When trigonal CoCu₂Al₃ (P3m1) is calculated with r2SCAN+rVV10 (remark: doubtful: it includes the strain energy of another functional's geometry), the formation energy per atom is -0.10 eV atom⁻¹.
When orthorhombic Si₅C₇ (Pmm2) is calculated with hybrid DFT (HSE06), the density of states within about 0.4 eV of the Fermi energy is 0.098 states/eV per atom.
We ran DFT-PBEsol on trigonal SrNiTeO₆ (P312) and found that its directionally averaged hole effective mass (harmonic mean) is 3.232 m_e, its G_H is 50.98 GPa, its E_Hill is 132.0 GPa, its elastic tensor component C11 is 226.0 GPa and its elastic tensor component C12 is 96.56 GPa.
We ran r2SCAN+D3(BJ)+SOC on cubic MgPt₃ (Pm-3m) and found that its density of states within about 0.2 eV of the Fermi energy is 0.879 states/eV per atom and its mean carrier speed at the Fermi energy is 4.046 10⁵ m/s.
We ran DFT-PBEsol on trigonal FeCo₄Ni (P3m1) and found that its lowest optical phonon frequency at Γ (imaginary shown as negative) is 64.34 1/cm.
When hexagonal Zr₂TiN₃ (P-62c) is calculated with MACE-MPA-0 (machine-learned potential), the bulk modulus is 227 GPa.
We ran DFT (r2SCAN) on In substituting for Ge (4-fold site) in Sr2MgAu4Ge3 (C222) (1 in 9) and found that its lattice parameter a is 6.341 Å, its cell length b is 6.350 Å, its c-axis lattice parameter is 10.96 Å, its mean distance between the dopant and its 4 nearest neighbours is 2.798 Å and its atomic volume change ΔΩ/Ω_0 is 1.466 %.
We ran DFT (r2SCAN) on cubic ZrNbAl₄ (F-43m) and found that its density of states within about 0.4 eV of the Fermi energy is 0.395 states/eV per atom.
When tetragonal Hf₄VN₄(110) (I4/m) (film 9.8 angstroms in thickness) is calculated with PBEsol+DMFT, the largest lasting magnetic moment of any d shell in the paramagnetic regime is 0.835 Bohr magnetons, the largest instantaneous d-shell magnetic moment is 1.996 Bohr magnetons and the quasiparticle mass enhancement 1/Z is 1.477.
We ran HSE12s on the (100) surface of TaNi5 (C2/m) (3.8 Å film) and found that its density of states within about 0.2 eV of the Fermi energy is 0.555 states/eV per atom.
We ran hybrid DFT (HSE06) on tetragonal Mg₂LaSnGe(100) (I4mm) (film 6.6 angstroms in thickness) and found that its calculated energy band gap is 0.00 eV.
We ran hybrid DFT (HSE06) on tetragonal SrLa₄(101) (I4/mmm) (film 11.0 angstroms in thickness) and found that its calculated energy band gap is 0.00 eV.
When a neutral Ni vacancy (site 2 of 3) in Fe4RhNi3 (Pmma) (32-atom cell, from the pure elements) is calculated with PET-OMat-S (machine-learned potential), the defect formation enthalpy ΔH_f is 1.90 eV.
When tetragonal ScPtCu(100) (I4mm) (film 8.4 angstroms in thickness) is calculated with DFT-PBEsol, the calculated energy band gap is 0.00 eV.
When a thin (11-20)-oriented layer of BaSr₂Cu (ca. 9 Å thick, in the ordered crystal's own setting) is calculated with rev-vdW-DF2, the work function φ is 2.54 eV.
We ran DFT (r2SCAN) on tetragonal Ni₃AgAl₄(110) (P4/mmm) (film 10.2 angstroms in thickness) and found that its average nearest-neighbor distance is 2.474 Å, its distance between the top and bottom atomic planes of the slab is 8.268 Å and its separation of the closest pair of atoms is 2.365 Å.
When triclinic CaCu₄Al₇Pb (P1) (pair arrangement: intermediate) is calculated with DFT (r2SCAN), the density of states within about 0.4 eV of the Fermi energy is 0.260 states/eV per atom and the binding energy E_b of the defect pair (negative for attraction) is -0.279 eV.
When the neutral Sr_Li defect in tetragonal Li₂SrSnSe₄ (I-42m) (32-site supercell, all Δμ = 0 relative to the elemental phases) is calculated with PET-MAD-S 1.6 (machine-learned potential), the defect formation enthalpy ΔH_f is -1.02 eV.
We ran DFT-PBEsol on the N_C defect (site 1 of 4) in orthorhombic Si₈C₇Ge (Amm2) (site fraction 1/14) and found that its energy of substitution is -0.77 eV.
We ran DFT (r2SCAN) on orthorhombic CoNi₅Zn₆(010) (Cmmm) (film 11.6 angstroms in thickness) and found that its work function φ is 4.70 eV.
We ran DFT (LDA) on monoclinic ordered Ge₀.₈Sn₀.₁Si₀.₁ (Cm) (remark: doubtful: it includes the strain energy of another functional's geometry) and found that its E_mix (ref. Ge₄Si and Ge₄Sn, both C2/m) is 8.861 meV atom⁻¹.
We ran DFT-PBEsol on a (001) film of Y5AuTe4 (about 9 Å thick (on the ordered crystal's own axes), with Gd for the outermost Y) and found that its calculated energy band gap is 0.00 eV.
We ran rev-vdW-DF2 on In2Ga4Te3SSe2 (Cm) and found that its electron effective mass m* is 0.21 m_e.
When tetragonal In₈Sn (I4/mmm) is calculated with DFT (r2SCAN), the lattice parameter a is 9.693 Å, the c-axis lattice parameter is 5.079 Å, the ρ is 7.218 g/cc, the average nearest-neighbor distance is 3.224 Å and the separation of the closest pair of atoms is 3.217 Å.